Computed values

argutite (germanium dioxide), As(Ge)–As(Ge) complex, charge state +1, total spin 1/2, approximate point group C2v; PBEsol on HSE06 geometries (remark: this charge is never the stable one); net spin on all the As atoms 0.26 electrons; net spin on all the Ge atoms 0.12 electrons; net spin on all the O atoms 0.63 electrons
intermediate in the aqueous oxidation of the Si-H bond of SiH2(NH2)-H (a cluster model of hydrogen-rich nitride or polysilazane) by peracetic acid, 3 further explicit waters, etchant at 1 mol/L, multistep oxidation; at this point: adduct; ωB97M-V/SMD//B3LYP-D4; Si-H Wiberg bond order (bond to the leaving group) 0.91; intrinsic atomic orbital charge on the central Si 0.96 e; intrinsic atomic orbital charge on the leaving H -0.19 e; Si-O Wiberg bond order (new bond) 0.46